{"compound": "Ba2HgAsP", "space_group": "#36", "method": "r²SCAN+rVV10", "Ba 5p orbital occupancy per atom": 6.0, "occupied Ba 5p band centre relative to the VBM [eV]": -13.20, "Hg 5d orbital occupancy per atom": 9.9, "occupied Hg 5d band centre relative to the VBM [eV]": -7.15, "As 4s orbital occupancy per atom": 1.8, "occupied As 4s band centre relative to the VBM [eV]": -9.61}
{"compound": "Ho-Ni-In compound HoNiIn", "space_group": "#189", "method": "r2SCAN", "Ho 5d orbital occupancy per atom": 2.2, "band center ε_5d − E_F of occupied Ho states [eV]": -2.15, "Ni 3d orbital occupancy per atom": 8.9, "band center ε_3d − E_F of occupied Ni states [eV]": -1.64, "In 5s orbital occupancy per atom": 1.1, "band center ε_5s − E_F of occupied In states [eV]": -5.94}
{"compound": "Ge(PO4)(OH)", "space_group": "#14", "method": "r2SCAN", "P 3p orbital occupancy per atom": 1.1, "occupied P 3p band centre relative to the VBM [eV]": -5.45, "O 2p orbital occupancy per atom": 5.0, "occupied O 2p band centre relative to the VBM [eV]": -3.14}
{"compound": "lithium ytterbium vanadium fluoride Li2YbVF8", "space_group": "#82", "method": "r²SCAN+U", "F 2p orbital occupancy per atom": 5.6, "occupied F 2p band centre relative to the VBM [eV]": -4.11}
{"compound": "La4C5Cl2", "space_group": "C2/m", "method": "r2SCAN", "La 5d orbital occupancy per atom": 1.8, "band center ε_5d − E_F of occupied La states [eV]": -3.43, "La 4f orbital occupancy per atom": 0.2, "band center ε_4f − E_F of occupied La states [eV]": -2.66, "C 2p orbital occupancy per atom": 3.0, "band center ε_2p − E_F of occupied C states [eV]": -4.38}
{"compound": "sodium americium iodide Na3AmI6", "space_group": "#5", "method": "r²SCAN+rVV10", "Am 6d orbital occupancy per atom": 2.0, "Am 5f orbital occupancy per atom": 6.4, "occupied Am 5f band centre relative to the VBM [eV]": -0.81, "I 5p orbital occupancy per atom": 5.4, "occupied I 5p band centre relative to the VBM [eV]": -1.48}
{"compound": "La-Pd-Ag compound La2PdAg", "space_group": "#38", "method": "r2SCAN", "La 5d orbital occupancy per atom": 2.1, "band center ε_5d − E_F of occupied La states [eV]": -1.80, "La 4f orbital occupancy per atom": 0.1, "band center ε_4f − E_F of occupied La states [eV]": -1.89, "Pd 4d orbital occupancy per atom": 9.3, "band center ε_4d − E_F of occupied Pd states [eV]": -3.17}
{"compound": "Sc-Rh-Pt compound Sc8RhPt2", "space_group": "#12", "method": "r2SCAN", "Sc 3d orbital occupancy per atom": 1.9, "band center ε_3d − E_F of occupied Sc states [eV]": -1.56, "Pt 5d orbital occupancy per atom": 8.9, "band center ε_5d − E_F of occupied Pt states [eV]": -3.77, "Rh 4d orbital occupancy per atom": 8.4, "band center ε_4d − E_F of occupied Rh states [eV]": -2.90}
{"compound": "thallium yttrium zinc sulfide TlYZnS3", "space_group": "#63", "method": "r2SCAN", "Tl 6s orbital occupancy per atom": 1.9, "occupied Tl 6s band centre relative to the VBM [eV]": -4.11, "Tl 6p orbital occupancy per atom": 0.8, "Y 4d orbital occupancy per atom": 1.8, "Zn 3d orbital occupancy per atom": 10, "occupied Zn 3d band centre relative to the VBM [eV]": -6.50}
{"compound": "CsSbO(OH)4", "space_group": "#2", "method": "r2SCAN", "Cs 5p orbital occupancy per atom": 6.0, "occupied Cs 5p band centre relative to the VBM [eV]": -5.54, "Sb 5s orbital occupancy per atom": 0.7, "occupied Sb 5s band centre relative to the VBM [eV]": -7.93, "Sb 5p orbital occupancy per atom": 1.1, "occupied Sb 5p band centre relative to the VBM [eV]": -4.34}
{"compound": "C36H26Cd2Cl4N8", "space_group": "P-1", "method": "r²SCAN+rVV10", "Cd 4d orbital occupancy per atom": 10, "occupied Cd 4d band centre relative to the VBM [eV]": -7.30, "C 2p orbital occupancy per atom": 2.7, "occupied C 2p band centre relative to the VBM [eV]": -5.49, "N 2p orbital occupancy per atom": 3.4, "occupied N 2p band centre relative to the VBM [eV]": -5.15}
{"compound": "Sc-Pd-Ag-Al compound Sc4PdAg2Al", "space_group": "#166", "method": "r2SCAN", "Al 3p orbital occupancy per atom": 2.9, "band center ε_3p − E_F of occupied Al states [eV]": -2.21}
{"compound": "yttrium cobalt silicide YCo4Si6", "space_group": "#121", "method": "r2SCAN", "Y 4d orbital occupancy per atom": 2.3, "band center ε_4d − E_F of occupied Y states [eV]": -3.94, "Co 3d orbital occupancy per atom": 8.1, "band center ε_3d − E_F of occupied Co states [eV]": -2.63, "Si 3p orbital occupancy per atom": 2.8, "band center ε_3p − E_F of occupied Si states [eV]": -4.42}
{"compound": "Fe2Cl13", "space_group": "P-1", "method": "r²SCAN+U+rVV10", "Fe 3d orbital occupancy per atom": 5.9, "occupied Fe 3d band centre relative to the VBM [eV]": -5.86, "Cl 3p orbital occupancy per atom": 5.2, "occupied Cl 3p band centre relative to the VBM [eV]": -2.30}
{"compound": "lanthanum fluorosulfide (LaSF)", "space_group": "#187", "method": "r2SCAN", "F 2p orbital occupancy per atom": 5.4, "occupied F 2p band centre relative to the VBM [eV]": -5.12}
{"compound": "vanadium tin phosphide V6SnP", "space_group": "#200", "method": "r2SCAN", "P 3p orbital occupancy per atom": 3.8, "band center ε_3p − E_F of occupied P states [eV]": -4.65}
{"compound": "La4NiIn", "space_group": "P21/m", "method": "r2SCAN", "La 5d orbital occupancy per atom": 2.3, "band center ε_5d − E_F of occupied La states [eV]": -1.36, "La 4f orbital occupancy per atom": 0.1, "band center ε_4f − E_F of occupied La states [eV]": -1.15, "Ni 3d orbital occupancy per atom": 8.8, "band center ε_3d − E_F of occupied Ni states [eV]": -2.20}
{"compound": "copper iridium sulfide CuIrS2", "space_group": "#12", "method": "r2SCAN", "Cu 3d orbital occupancy per atom": 9.7, "occupied Cu 3d band centre relative to the VBM [eV]": -2.44, "Ir 5d orbital occupancy per atom": 7.6, "occupied Ir 5d band centre relative to the VBM [eV]": -3.22, "S 3p orbital occupancy per atom": 4.5, "occupied S 3p band centre relative to the VBM [eV]": -4.94}
{"compound": "titanium manganese germanide TiMn6Ge6", "space_group": "#191", "method": "r2SCAN", "Ti 3d orbital occupancy per atom": 3.0, "band center ε_3d − E_F of occupied Ti states [eV]": -1.74, "Mn 3d orbital occupancy per atom": 5.9, "band center ε_3d − E_F of occupied Mn states [eV]": -2.22, "Ge 4s orbital occupancy per atom": 1.5, "band center ε_4s − E_F of occupied Ge states [eV]": -9.09}
{"compound": "CrB-type LaGa", "method": "r2SCAN", "La 5d orbital occupancy per atom": 2.0, "band center ε_5d − E_F of occupied La states [eV]": -1.44, "La 4f orbital occupancy per atom": 0.1, "band center ε_4f − E_F of occupied La states [eV]": -0.97, "Ga 4s orbital occupancy per atom": 1.1, "band center ε_4s − E_F of occupied Ga states [eV]": -5.89}
{"compound": "TlZnRuF6", "space_group": "Imma", "method": "r2SCAN", "Ru 4d orbital occupancy per atom": 6.0, "occupied Ru 4d band centre relative to the VBM [eV]": -2.42, "F 2p orbital occupancy per atom": 5.6, "occupied F 2p band centre relative to the VBM [eV]": -5.62}
{"compound": "CsGaSiO4", "space_group": "#173", "method": "r2SCAN", "Si 3p orbital occupancy per atom": 0.9, "occupied Si 3p band centre relative to the VBM [eV]": -3.74, "O 2p orbital occupancy per atom": 5.1, "occupied O 2p band centre relative to the VBM [eV]": -2.07}
{"compound": "ordered Hf0.5Ti0.5RhBi", "space_group": "#6", "method": "r2SCAN", "Bi 6s orbital occupancy per atom": 1.6, "occupied Bi 6s band centre relative to the VBM [eV]": -11.58, "Bi 6p orbital occupancy per atom": 3.6, "occupied Bi 6p band centre relative to the VBM [eV]": -3.40}
{"compound": "bismuth manganese ruthenium oxide Bi2MnRuO8", "space_group": "#65", "method": "r²SCAN+U", "Ru 4d orbital occupancy per atom": 5.8, "band center ε_4d − E_F of occupied Ru states [eV]": -3.85, "O 2p orbital occupancy per atom": 4.9, "band center ε_2p − E_F of occupied O states [eV]": -4.01}